DFT results

We ran RPBE on diffusion of the pair of substitutional B and a vacancy on Si sites along the (103)[010] symmetric tilt grain boundary in C11b WSi2 (remark: not checked against measurements) and found that its segregation energy referenced to the identical defect in bulk WSi2 (negative values favor segregation) is -1.74 eV.